Q: What does DFT-r2SCAN give for Cu8Ag (space group #71)?
A: The plasma energy ħω_p is 8.36 eV, the root mean square (RMS) electron velocity on the Fermi surface is 10.8 ×10⁵ m/s, the ρλ is 7.79 ×10⁻¹⁶ Ω m², the minimum plasma frequency is 8.15 eV, the maximum plasma frequency is 8.66 eV and the ρ0λ along the best axis is 7.34 ×10⁻¹⁶ Ω m².

Q: What does DFT-r2SCAN give for Zr3Ni2RhGa3 (space group #189)?
A: The plasma energy ħω_p is 2.74 eV, the root mean square (RMS) electron velocity on the Fermi surface is 3.19 ×10⁵ m/s, the ρλ is 23.2 ×10⁻¹⁶ Ω m², the minimum plasma frequency is 1.15 eV, the maximum plasma frequency is 4.45 eV and the ρ0λ along the best axis is 9.22 ×10⁻¹⁶ Ω m².

Q: What does DFT-r2SCAN give for IrPt2Zn8 (space group #71)?
A: The plasma energy ħω_p is 5.39 eV, the root mean square (RMS) electron velocity on the Fermi surface is 7.31 ×10⁵ m/s, the ρλ is 13.3 ×10⁻¹⁶ Ω m², the minimum plasma frequency is 3.69 eV, the maximum plasma frequency is 6.45 eV and the ρ0λ along the best axis is 10.5 ×10⁻¹⁶ Ω m².

Task: estimate the DFT-r2SCAN result for Pd3AuGa2 (space group Ibam).
Answer: plasma energy ħω_p 5.22 eV, root mean square (RMS) electron velocity on the Fermi surface 8.12 ×10⁵ m/s, ρλ 15.2 ×10⁻¹⁶ Ω m², minimum plasma frequency 5.11 eV, maximum plasma frequency 5.29 eV and ρ0λ along the best axis 15.0 ×10⁻¹⁶ Ω m²

Q: What does DFT-r2SCAN give for V2AuAl (space group I4/mmm)?
A: The plasma energy ħω_p is 4.07 eV, the root mean square (RMS) electron velocity on the Fermi surface is 4.33 ×10⁵ m/s, the ρλ is 14.2 ×10⁻¹⁶ Ω m², the minimum plasma frequency is 3.66 eV, the maximum plasma frequency is 4.26 eV and the ρ0λ along the best axis is 12.5 ×10⁻¹⁶ Ω m².

Task: estimate the DFT-r2SCAN result for BaLa2YRu (space group #123).
Answer: plasma energy ħω_p 2.77 eV, root mean square (RMS) electron velocity on the Fermi surface 3.26 ×10⁵ m/s, ρλ 22.7 ×10⁻¹⁶ Ω m², minimum plasma frequency 2.76 eV, maximum plasma frequency 2.78 eV and ρ0λ along the best axis 21.4 ×10⁻¹⁶ Ω m²

Task: estimate the DFT-r2SCAN result for Y4CoNi3 (space group #25).
Answer: plasma energy ħω_p 2.74 eV, root mean square (RMS) electron velocity on the Fermi surface 2.79 ×10⁵ m/s, ρλ 20.7 ×10⁻¹⁶ Ω m², minimum plasma frequency 1.37 eV, maximum plasma frequency 3.28 eV and ρ0λ along the best axis 14.6 ×10⁻¹⁶ Ω m²

Q: What does DFT-r2SCAN give for YPdPt2Ga2 (space group #164)?
A: The plasma energy ħω_p is 5.89 eV, the root mean square (RMS) electron velocity on the Fermi surface is 7.71 ×10⁵ m/s, the ρλ is 12.0 ×10⁻¹⁶ Ω m², the minimum plasma frequency is 4.32 eV, the maximum plasma frequency is 6.53 eV and the ρ0λ along the best axis is 10.0 ×10⁻¹⁶ Ω m².